DFT results

| Crystal | Symmetry | Case | Functional | Remark | Result |
|---|---|---|---|---|---|
| C₂H₆Hg | No. 14 | - | rVV10 | - | mean atomic volume 11 Å³ per atom |
| CdPbO₂ | No. 25 | at 8 GPa | r2SCAN+rVV10 | doubtful | orientationally averaged effective hole mass (harmonic average) 1.699 m0 |
| ScCrW₄ | No. 8 | at 3 GPa | HSE12 | - | mean atomic volume 16 Å³ per atom |
| La₆As₂SbBi₃ | No. 12 | -2% biaxial strain in the (010) plane | r2SCAN | - | mean atomic volume 33 Å³ per atom |
| MgAl2GeO6 | R-3 | - | TASK | - | theoretical bandgap 7.0 eV |
| K₂LiMnH₆ | No. 164 | - | HSE06 | - | largest local spin magnetic moment μ_spin 1.736 μ_B |
| SrAlBi₂ | No. 123 | - | PBEsol | - | theoretical bandgap 0.0 eV |
| In₂CoNiSn₂ | No. 160 | - | PBEsol+DMFT | - | maximum dynamically screened moment of a d shell in the paramagnetic state 0.208 μ_B; largest instantaneous d-electron local moment 1.359 μ_B; quasiparticle mass enhancement factor m*/m_b 1.273 |
| Cu₂CdZrTe₄ | No. 39 | - | HSE06 | without LO-TO splitting | highest optical phonon frequency at Γ 233 1/cm |
| Ba₂SrPbS₄ | No. 10 | - | GLLB-SC | doubtful | orientationally averaged effective hole mass (harmonic average) 0.652 m0 |
| Hg3SnZnTe5 | R3m | - | LDA | doubtful | DOS within ~0.2 eV of E_F 0.284 states/eV per atom |
| PbH₄ | No. 15 | - | rev-vdW-DF2 | - | mean atomic volume 16 Å³ per atom |